First-principles data

MnAlSn [No. 62], biaxially strained by +1.6% in the (001) plane, cell otherwise fixed; DFT-PBEsol (remark: without LO-TO splitting); highest Γ-point phonon frequency 363 cm^-1